We ran r2SCAN on A15 IrV3 and found that its minimum over directions of the r2SCAN phonon-limited resistivity ρ at 300 K is 16.84 μΩ-cm, its resistivity anisotropy ρ_max/ρ_min (r2SCAN) is 1, its r2SCAN electron-phonon resistivity at 77 K in the Ziman approximation is 1.54 μΩ-cm, its temperature coefficient of resistivity (TCR) due to electron-phonon scattering at 300 K is 0.40 % per K, its electron transport lifetime τ_tr at 300 K (Drude model, r2SCAN) is 18.3 fs and its r2SCAN plasma frequency is 3.98 eV.
When rhombohedral SrRbCl3 in R-3, No. 148 is calculated with HSE06, the calculated smallest direct band-gap energy E_g,dir is 6.64 eV.
When triclinic NbCu2Cl7 in P1, No. 1 is calculated with HSE06, the calculated smallest direct band-gap energy E_g,dir is 1.41 eV.
When L12 Rh3Th is calculated with r2SCAN, the ρ_calc is 13.00 g/cc, the signed distance to the hull of all other phases (positive above) is -46 meV atom⁻¹, the cohesive energy is 6.30 eV/atom and the total density of states (TDOS) at E_F is 0.77 per eV per atom.
When monoclinic barium azide in C2/m, No. 12 is calculated with HSE06, the average volume per atom is 18.2 Å³/atom.
We ran r2SCAN+D4 on trigonal Bi2Ge2As2Se3 in P-3m1, No. 164 and found that its ρ_calc is 6.54 g/cc, its signed distance to the hull of all other phases (positive above) is 55 meV atom⁻¹ and its total density of states (TDOS) at E_F is 0.02 per eV per atom.
We ran r2SCAN on trigonal Be2Ni3Si4 in P-3m1, No. 164 and found that its ρ_calc is 4.66 g/cc, its signed distance to the hull of all other phases (positive above) is 61 meV atom⁻¹, its cohesive energy is 4.80 eV/atom and its total density of states (TDOS) at E_F is 0.34 per eV per atom.
When trigonal CuNa2BN2 in P-3m1, No. 164 is calculated with HSE06, the calculated bandgap is 2.48 eV.
When triclinic bismuth tantalate in P-1, No. 2 is calculated with r2SCAN (remark: without LO-TO splitting), the highest optical phonon frequency at Γ is 913 cm^-1.
When perovskite KMgF3 in Pm-3m is calculated with a learned potential, Reuss's bound at 300 K, on a structure that the potential relaxed and DFT didn't, the Reuss bulk modulus at 300 K from a machine-learning interatomic potential is 74.4 GPa. Experimentally, it has a bulk modulus of 75 GPa (cubic perovskite, adiabatic).
We ran DD-RSH-CAM with spin-orbit coupling on tetragonal thallium(I) fluoride in P4/nmm, No. 129 and found that its calculated bandgap is 4.23 eV.
When tetragonal TaLiH4 in I41/amd, No. 141 (element: H) is calculated with r2SCAN, harmonic, the r2SCAN frequency of the lowest optical mode at Γ (negative values denote imaginary frequencies) is 128 cm^-1, the r2SCAN maximum zone-center phonon frequency without the nonanalytic correction is 1760 cm^-1, the softest cell-doubling zone-boundary phonon in r2SCAN (imaginary frequencies given as negative) is 84 cm^-1, the largest imaginary phonon frequency (r2SCAN, given as negative, 0 if none) is 0 cm^-1, the maximum phonon frequency (r2SCAN) is 1760 cm^-1 and the average phonon frequency (r2SCAN) is 868 cm^-1.
When Rb2ZrO3 in C2/m is calculated with r2SCAN, the maximum eigenvalue of the hole effective-mass tensor is 3.31 mₑ, the vertical energy spacing from the valence band edge to the next band below is 0.33 eV, the minimum energy separation to the next conduction band for states near the CBM is 0.50 eV and the smallest separation ΔE_min to the next band for near-edge hole states is 0.21 eV.
We ran r2SCAN on hexagonal Tl3Sr in P63/mmc, No. 194 and found that its average volume per atom is 30.3 Å³/atom.
We ran PBEsol on hexagonal ZrNi2Sb in P63/mmc, No. 194 and found that its phonon-limited electrical resistivity at 300 K in the lowest-resistivity direction is 39.91 μΩ-cm, its maximum-to-minimum directional resistivity ratio is 3.35, its resistivity due to phonon scattering at 77 K, calculated with Ziman's formula is 8.54 μΩ-cm, its temperature coefficient of resistivity (TCR) due to electron-phonon scattering at 300 K is 0.36 % per K, its Drude relaxation time at 300 K is 9.8 fs and its unscreened plasma energy ħω_p calculated with the PBEsol functional is 3.10 eV.
We ran r2SCAN on triclinic InLi3K2O4 in P-1, No. 2 and found that its formation energy is -1.78 eV/atom.